DFT results

At the DFT-PBEsol level, Mn2Ir2Co2GaSi in No. 115 ((001)-plane biaxial strain: +1.5%, cell clamped out of plane) shows a net magnetic moment of 1.13 μB per atom. At the LDA+U level, C10H24Cu2N4O8 in No. 2 (under 8 GPa) (remark: not the ground state) shows a net magnetic moment of 0.04 μB per atom. According to DFT-PBEsol, hexagonal U3O8 has a net magnetic moment of 0.18 μB per atom. According to AM05, the Co-Pd compound CoPd3 in No. 59 (moments aligned ↑↑↓↓) has a net magnetic moment of 0.00 μB per atom. Measurements on CoPd3 (phase not stated) find a saturation moment per atom of 0.85 μB (extrapolated to 0 K and infinite field, magnetic induction). According to DFT (r2SCAN), La2MnCo3P4 in P-4m2 (on the lattice of La2MnIr3P4) has a net magnetic moment of 0.51 μB per atom. According to hybrid DFT (HSE06), TlCdCrCl6 in P312 has a net magnetic moment of 0.33 μB per atom. According to AM05, Rb2MnFeC6N6 in Fm-3m (+1% uniaxial strain along [111]) has a net magnetic moment of 0.06 μB per atom. At the DFT (r2SCAN) level, Sr2Co3Ag4 in Fmmm (remark: not the ground state) shows a net magnetic moment of 0.49 μB per atom. According to hybrid DFT (HSE06), vanadium chromium gallium oxide (VCr2GaO6) in No. 146 (remark: not the ground state) has a net magnetic moment of 0.80 μB per atom. At the WC level, Fe4SnC2Se in P-6m2 (on the lattice of V4SnC2Se) shows a net magnetic moment of 0.70 μB per atom. At the PBEsol+SOC level, VSnSe2Te2 in No. 10 (remark: not the ground state) shows a net magnetic moment of 0.14 μB per atom. At the revTPSS level, ordered Mo0.5W0.5Al3 in No. 12 shows a net magnetic moment of 0.01 μB per atom. At the MGGAC level, chromium copper telluride (CrCu3Te4) in No. 215 shows a net magnetic moment of 0.15 μB per atom. At the r²SCAN+D3(BJ) level, ZrTaNbMoS8 in No. 25 (remark: doubtful) shows a net magnetic moment of 0.08 μB per atom. According to DFT-PBEsol, Mn3STe2 in No. 44 (with the lattice vectors of Zn3STe2) has a net magnetic moment of 2.25 μB per atom. At the hybrid DFT (HSE06) level, the Co-Cu-Ni compound Co3CuNi4 in No. 8 shows a net magnetic moment of 1.14 μB per atom. At the PBEsol+SOC level, HgMnSeTe in No. 115 (remark: not the ground state) shows a net magnetic moment of 1.24 μB per atom. At the DFT (r2SCAN) level, MnFeSi4 in P4/mmm shows a net magnetic moment of 0.16 μB per atom. At the DFT-PBEsol level, manganese antimonide (Mn2Sb3) in No. 167 shows a net magnetic moment of 0.62 μB per atom. According to SCAN+rVV10, CrRh2S4 in Fd-3m has a net magnetic moment of 0.00 μB per atom. According to mBEEF, Nb2MnTe4 in C2/m (spins parallel) has a net magnetic moment of 0.64 μB per atom. At the DFT-PBEsol level, SrMnNiGa2 in C2 shows a net magnetic moment of 0.54 μB per atom. According to DFT (r2SCAN), the Ca-Y-Co compound CaYCo in No. 63 (alternating spin-up and spin-down (100) planes) has a net magnetic moment of 0.00 μB per atom. According to DFT (r2SCAN), the Fe-Pt-Mn compound Fe5Pt4Mn in No. 47 has a net magnetic moment of 2.03 μB per atom.